When ZrRhNiCu (#47) is calculated with DFT-PBEsol, the minimum optical phonon frequency ω_min at the Γ point (imaginary modes negative) is 154.1 cm⁻¹. When ScAlGa (#63) is calculated with hybrid DFT (HSE06), the θ_D^el is 447.4 K. We ran r2SCAN-L on Ga4AlN4Sb (#44) and found that its density of electronic states g(E) within roughly 0.4 eV on either side of the Fermi level is 0.136 states/eV per atom. We ran PBE0 on Ca2LaTaO6 (#148) (+0.8% biaxial strain in the (0001) plane) and found that its computed E_g is 5.94 eV. We ran AM05 on Zn2Mg2SeTe3 (R3m) and found that its computed E_g is 1.70 eV. When Pb2NiN2 (#139) (on the lattice of Ca2NiN2) is calculated with optB88-vdW, the density of electronic states g(E) within roughly 0.4 eV on either side of the Fermi level is 0.780 states/eV per atom. We ran DFT (r2SCAN) on MoP2 (#12) (at 3 GPa) (remark: without LO-TO splitting) and found that its maximum zone-center phonon frequency (no LO-TO splitting) is 481 cm⁻¹. We ran HISS on Na2GeBr3Cl (#38) (remark: doubtful) and found that its electron band mass is 0.68 m_0. We ran optPBE-vdW on Zr3Mo3C4 (#5) and found that its average volume per atom is 13.5 Å^3/atom. We ran M06-SX on K2FeGeTe4 (#121) (+1% uniaxial strain along [001]) (remark: doubtful: the cell isn't fully relaxed) and found that its average volume per atom is 32.9 Å^3/atom. When NbCo2Cu (#225) (+1.5% biaxial strain in the (001) plane, other dimensions held) is calculated with DFT (r2SCAN), the minimum optical phonon frequency ω_min at the Γ point (imaginary modes negative) is 198.7 cm⁻¹. When Al3BP4 (#115) is calculated with MS0, the average volume per atom is 18.2 Å^3/atom. We ran HSE12 on Zr2PtSi2 (#71) and found that its density of electronic states g(E) within roughly 0.4 eV on either side of the Fermi level is 0.380 states/eV per atom. When Cs2Cd2F4BrCl (#107) (on the lattice of Rb2Cd2F4BrCl) is calculated with DFT (r2SCAN), the minimum optical phonon frequency ω_min at the Γ point (imaginary modes negative) is 43.58 cm⁻¹, the ε_∞ (isotropic average) is 2.631, the long-wavelength index of refraction (isotropic average) is 1.622 and the double refraction (n_e − n_o) is 0.028. We ran PBEsol+D3(BJ) on CsKCaH4 (I4mm) and found that its static dielectric constant is 11.9. We ran GLLB-SC on KBiO2 (#15) (+1% biaxial strain in the (010) plane) and found that its computed lowest direct bandgap is 3.550 eV.